Computed values

## sphalerite zinc selenide, Al on the Zn site, net charge +1 e
hybrid DFT (HSE06) results
direction-independent on-site spring constant k of aluminum: 10.4 eV/Å²